When an isolated Cl atom on a single MoTe2 layer is calculated with r2SCAN+rVV10, the distance to the nearest Te atom (at its lowest site) is 2.65 Å, the height above the clean surface's outermost atom (at its lowest site) is 2.38 Å, the Bader charge (at its lowest site) is -0.51 e and the magnitude of its Hirshfeld spin moment (at its lowest site) is 0.32 μB.